Computed values

TiIn$_{2}$ (100) [No. 65], 8.5 Å thick by HSEsol+SOC => work function 4.3 eV
MgZn2O3 [P-3m1], (10-10) surface, 5.2 Å film by HSE12s (remark: doubtful: it includes the strain energy of another functional's geometry) => surface energy 2.4 J/m²
D022 tantalum trialuminide, substitutional W impurity at the Ta site (WTa), 1 out of 9 by MACE-MPA-0 (machine-learned potential) => substitution energy 0.6 eV
YZn$_{3}$, thin (001)-oriented layer, approximately 10 Å thick, with Li on the outermost Zn sites by HSE => work function 2.6 eV
potassium bromide [No. 160] by PET-OMAD-S+D3(BJ) (machine-learned potential) => bulk modulus 18 GPa [experiment: KBr (rock salt, Fm-3m): bulk modulus 15.1 GPa (single crystal, from stiffness constants)]
SrNb2O6 [Pbam] by GGA-PBEsol (remark: doubtful) => hole mass (harmonic mean over directions) 1.632 m_e
caesium tetrafluoroborate (001) [No. 62], 11.5 Å thick by HISS => ionization potential 11.0 eV
BaFe$_{2}$H$_{6}$ [No. 191] by GGA-PBEsol => elastic constant C13 37.48 GPa, elastic constant C33 88.55 GPa, elastic constant C44 36.09 GPa, largest spin moment on one atom 2.070 μB, Poisson's ratio (Hill average) 0.263, longitudinal speed of sound in a polycrystal 4.937 km/s
ZrO2 [Pca21], (110) surface, 7.3 Å film by r²SCAN => ionization potential 6.0 eV
AgAl7 [Fm-3m], Cd substituting for Ag, 1 in 4 by r²SCAN+SOC (remark: doubtful) => density of states within about 0.4 eV of the Fermi level 0.316 states/eV per atom
PtPd$_{5}$ (11-20) [No. 187], 5.4 Å thick by r²SCAN+SOC => work function 5.1 eV
CoNiCu$_{3}$ (110) [No. 107], 3.5 Å thick by GGA-PBEsol => work function 4.9 eV
NiZnAs [No. 129] by LDA (remark: without LO-TO splitting) => top optical phonon 266 cm⁻¹
Co$_{2}$NiSi$_{3}$ (10-10) [No. 164], 13.5 Å thick by MACE-MPA-0 (machine-learned potential) => surface energy 1.0 J/m²
Cd$_{3}$Zn$_{3}$Te$_{4}$Se$_{2}$ [No. 8] by HSE => energy of formation -0.6 eV per atom
antimony(III) telluride [No. 43], substitutional Pb impurity at the Sb site (PbSb), 1 out of 12 by HSE (remark: doubtful: it includes the strain energy of another functional's geometry) => substitution energy -0.5 eV
Hf$_{3}$Co$_{4}$Ge$_{2}$Si$_{2}$ [No. 71] by PET-OMat-S (machine-learned potential) => bulk modulus 173 GPa
Ta3MoGa2C2 [P3m1] by GGA-PBEsol => elastic constant C33 307.4 GPa, elastic constant C44 155.7 GPa, Poisson's ratio (Hill average) 0.265, longitudinal speed of sound in a polycrystal 5.449 km/s, transverse speed of sound in a polycrystal 3.080 km/s, elastic Debye temperature 425.6 K
Cd3Hg9S10Se2 [Pm] by HSE (remark: doubtful: it includes the strain energy of another functional's geometry) => energy of mixing from Cd6S5Se and Hg6S5Se in the R3m structure -0.679 meV/atom
Hf2Ni2AlSb [I-42d], (100) surface, 10.5 Å film by r²SCAN => surface energy 2.1 J/m²
zinc-blende gallium phosphide by HISS => theoretical widest gap near the Fermi level 2.568 eV, theoretical gap between filled and empty levels 2.568 eV [experiment: band gap 2.2 eV (p-type)]
ZrTi$_{3}$Se$_{12}$ [No. 8] by rev-vdW-DF2 => energy of formation -0.9 eV per atom
Mg$_{3}$Y$_{3}$LuCo$_{2}$ [No. 6] by r²SCAN => volume 23 Å³ per atom
Ca$_{3}$InGa (001) [No. 63], 7.9 Å thick by r²SCAN => mean distance to the nearest neighbour 3.191 Å, distance between the film's outermost nuclei 5.431 Å, shortest distance between two atoms 3.148 Å
Ba$_{3}$MnGe$_{2}$O$_{8}$ [No. 164] by r²SCAN => lattice constant a 5.778 Å, lattice constant c 7.424 Å
RuPdSi4 [R-3m], Al substituting for Si (4-fold site), 6.25% Al by GGA-PBEsol => density of states within about 0.4 eV of the Fermi level 0.405 states/eV per atom
CaCu$_{2}$Ga$_{3}$ [No. 191], neutral Ca vacancy defect (VCa), 36-atom cell, chemical potentials of the pure elements by HSE (remark: doubtful: it includes the strain energy of another functional's geometry) => defect formation energy 3.0 eV
CdHgZn$_{2}$Se$_{4}$ [No. 6] by PBEsol+D3(BJ) => volume 25 Å³ per atom
Mn$_{2}$FeCo$_{2}$Ni$_{7}$ [No. 99], substitutional Re impurity at the Mn site (ReMn) (next to 12 Ni), 1 out of 8 by r²SCAN => substitution energy 1.1 eV
Pb6STe5 [P-1], Na substituting for Pb (next to 1 S and 5 Te), 1 in 12 by r²SCAN (remark: doubtful) => substitution energy -0.5 eV
SrRhO$_{6}$I (11-20) [No. 149], 5.2 Å thick by HISS+SOC => theoretical smallest direct gap 3.399 eV
Ga3Al2PAs4 [P1], neutral As vacancy (site 1 of 4), 30-atom cell by r²SCAN+rVV10 (remark: doubtful: the moment doesn't fit the electron count, so bands are partly filled on this k-mesh) => net spin moment of the cell 0.841 μB, largest spin moment on one atom 0.100 μB